Compound & Space group & System & Theory & Film refractive index at 633 nm & 633 nm k value of the film \\
\hline
W3Zn2O8 & P6_3mc & gap: G0W0, wavelength: 633, pitch: 285, height: 316 & r2SCAN with the gap of G0W0 from r2SCAN, with independent particles & 2.52 & 0.00 \\